Simulation summary

| crystal | space group | system | theory | remark | result |
|---|---|---|---|---|---|
| Co(0001) at full monolayer H* coverage on fcc sites | - | reaction H2 → H* + H*, surface cell area 0.84 nm², p = 10 Pa | transition-state theory on rev-vdW-DF2//r²SCAN+rVV10 | r2SCAN+rVV10 missed its lab check on barriers | Arrhenius activation energy of the reaction from the adsorbed state (250 °C) 1.34 eV; log10 of the rate constant of the reaction from the adsorbed state in s⁻¹ (250 °C) -3.9; log10 of the reverse rate constant in s⁻¹ (250 °C) 12.6; log10 of the reaction probability per collision (250 °C) -15.7 |
| amorphous Si3N4 with 4.3 NH2 and 4.3 NH per nm² | - | reaction [C6H5S]* + Mo(CO)6 → [C6H5S]Mo(CO)5* + CO at a full inhibitor layer of benzenethiol (bound by PhSH + NH2* → C6H5S* + NH3; 3.4 per nm²), 1.16 nm² cell, gas at 10 Pa | transition-state theory on HSE06-D3(BJ)//r²SCAN+rVV10 | not checked against measurements; an unconfirmed saddle; its edge-sharing tetrahedra may be unusually reactive; one patch of a glass that a learned potential made; the slab has a lower form; with estimated vibrations | Arrhenius activation energy of the reaction from the adsorbed state (250 °C) 2.85 eV; log10 of the rate constant of the reaction from the adsorbed state in s⁻¹ (250 °C) -15.2; log10 of the reverse rate constant in s⁻¹ (250 °C) 4.8; log10 of the reaction probability per collision (250 °C) -27.9 |
| α-quartz SiO2 | P3221 | C on Si's site next to interstitial Cu, in its lowest form at each charge | DD-r²SCAN | not checked against measurements | transition level above valence band (+2/+1) 3.87 eV; pressure coefficient of the transition level's height above the valence band (+2/+1) -80 meV/GPa; pressure coefficient of the transition level's depth below the conduction band (+2/+1) 209 meV/GPa |
| hydroxyl-terminated bixbyite In$_{2}$O$_{3}$(111) with 3.4 bridging OH groups per square nanometer | - | band of the rock of CH3 bonded to Si (the highest in wavenumber of 3 such; 3 modes per cell) at the reacting site after the step O-H* + SiMe3(NMe2) → O-SiMe3* + HNMe2, in-plane cell area of 1.8 nm² | rev-vdW-DF2 | not checked against measurements; the product may have lower forms | infrared intensity (per cell, field normal to the surface) 9.5 km/mol |
| hexagonal La$_{10}$Si$_{8}$O$_{3}$ | P6/mmm | r²SCAN geometry | r²SCAN+SOC + Boltzmann transport with a constant mean free path | the same calculation in r2SCAN missed its lab check | apparent carrier density from the size of the mean Hall coefficient at 295 K 5.64 ×10²² cm⁻³; Hall mobility at 295 K per nm of mean free path 0.298 cm²/(V s) |
| sulfur adatom defect on an unsupported 2H-MoS$_{2}$ monolayer with 2% in-plane biaxial tensile strain | - | - | dielectric-dependent range-separated hybrid r²SCAN | - | most stable charge with Fermi level in mid gap 0.00 e; only stable charge 0.00 e |
| aqueous cleavage of the Si-O bond of Si(CH3)2-O in the ring Si(CH3)2O(SiH2O)2 (a cluster model of a low-k organosilicate) by water | - | 3 additional explicit water molecules, pure water, associative pathway, not the lowest one found | PBE0-D3(BJ)/SMD//B3LYP-D4 | this method missed its lab check | Gibbs energy barrier at 25 °C (largest rise from the reactants or any minimum reached first) 130.7 kJ/mol |
| gas-phase reaction In(MeCp) → In + MeCp | - | - | ωB97M-V//PBE0-D3(BJ) | not checked against measurements; spin-orbit coupling is treated only roughly | bond dissociation enthalpy at 298 K 293.8 kJ/mol; Gibbs energy of reaction at 298 K and 1 bar 253 kJ/mol; Gibbs energy of reaction at 500 K and 1 bar 226 kJ/mol; Gibbs energy of reaction at 700 K and 1 bar 199 kJ/mol |
| (Al, F) co-doped rutile TiO$_{2}$ with 1 Al replacing Ti and 1 F replacing O in 8 formula units | - | lowest-energy configuration found, relaxed to zero stress, space group Cm, parent rutile axes with a ≤ b | r²SCAN+rVV10 | this method missed its lab check; undoped rutile TiO2 comes out much too soft | soft-mode frequency along a 99 cm-1; soft-mode frequency along b 99 cm-1; soft-mode frequency along c 119 cm-1; soft-mode share of the ionic permittivity along a 0.14; soft-mode share of the ionic permittivity along b 0.14; soft-mode share of the ionic permittivity along c 0.64 |
| wet-etch reaction in which aqueous OH⁻ breaks the Ge-Ge bond of germanium modeled as a GeH(GeH$_{3}$)F-GeH$_{3}$ cluster | - | 3 added explicit waters, c(etchant) = 1 mol/L, along the associative path | ωB97M-V/SMD//B3LYP-D4 | this method missed its lab check; no saddle was found, so a constrained structure stands in for it | Gibbs energy of the first transition state relative to the separated reactants (Ge-O forms, 25 °C) 29.7 kJ/mol; Gibbs energy of the second transition state relative to the separated reactants (Ge-Ge breaks, 25 °C) 59.1 kJ/mol |
| ZrO$_{2}$ in the polar orthorhombic Pca2_1 structure with Y replacing 6.25% and Si replacing 3.12% of the cations, charge-balanced by vacancies on 1.56% of the O sites | - | fully relaxed, single Zr$_{29}$Y$_{2}$SiO$_{63}$ SQS | PBEsol | not checked against measurements | lattice constant a 5.255 Å; lattice constant b 5.066 Å; lattice constant c 5.091 Å |
| CF$_{4}$ adsorption on fluorinated monoclinic HfO$_{2}$(001), bridging F coverage 7.6 nm⁻² | - | molecular adsorption, coverage 0.95 nm⁻² | r²SCAN+rVV10 | one of several forms of this termination; the surface is metastable, as it has a lower form | shortest bond from adsorbate F to surface Hf 2.55 Å; largest change in C-F bond length on adsorption 0.035 Å |